First-principles data

formula & space group & case & theory & remark & result \\
\hline
Cu$_{2}$SnS$_{3}$ & #36 & (100) face, 11.4 Å thick layer & r2SCAN & - & electron affinity (EA) 4.49 eV \\
MgAu6 & P4/mmm & neutral Au vacancy (12-fold site), 28-atom cell, Mg-rich & HSE06 & doubtful: it includes the strain energy of another functional's geometry & formation enthalpy 0.29 eV \\
La$_{2}$ScIr$_{4}$Ga$_{3}$ & #21 & - & rMS-RPBEl & - & electronic density of states near the Fermi level (within about 0.4 eV) 0.539 states/eV per atom \\
Sc$_{3}$RuCoGa$_{4}$ & #143 & Co$_\text{i}^{×}$ center, 27-atom supercell & PBEsol & - & electronic density of states near the Fermi level (within about 0.4 eV) 0.548 states/eV per atom \\
K$_{2}$NbSnO$_{6}$ & #225 & - & r2SCAN & - & electronic density of states near the Fermi level (within about 0.4 eV) 0.489 states/eV per atom \\
Pt$_{3}$S$_{4}$Te$_{2}$ & #12 & (010) face, 11.3 Å thick layer & HSE06 & - & electronic density of states near the Fermi level (within about 0.2 eV) 0.239 states/eV per atom \\
Y$_{3}$NiGa$_{3}$Sn$_{2}$ & #157 & Y$_\text{Ga}^{×}$ center, 27 atoms per supercell, pure elements as reference & HSE06 & doubtful: it includes the strain energy of another functional's geometry & formation enthalpy 0.49 eV \\
WMo$_{3}$S$_{4}$Se$_{4}$ & #25 & Bi$_\text{Se}$ center (next to 3 Mo), site fraction 1/8 & LDA & doubtful: the moment doesn't fit the electron count, so bands are partly filled on this k-mesh & calculated maximum gap around the Fermi energy 0.707 eV; calculated HOMO-LUMO energy gap ΔE$_{HL}$ 0.000 eV \\